DFT results

With r2SCAN, we obtain for an O atom (bonded to 1 In, 1 Ga and 2 Zn; 2.64 Å from the defect) at an O vacancy holding one H (charge -1; as H on metal; the missing O was bonded to 2 In and 1 Zn; nearest metals Zn at 1.4 Å, Ga at 1.5 Å, In at 2.4 Å, Zn at 2.9 Å and Zn at 3.5 Å) in InGaZnO4 quenched into the amorphous state at 3 K ps⁻¹ (remark: not checked against measurements; a learned potential made the glass; metals trap two of the electrons, and in HSE06 such forms are almost never as stable as charge +1; without the cell's charged background, about 0.2 eV higher per unit of positive charge; with the core hole its sign may differ) an initial-state O 1s core-level shift (CLS) from the mean O binding energy in the defect-free film of 0.26 eV and an initial-state O 1s core-level binding energy shift relative to the same atom in the defect-free structure of 0.08 eV.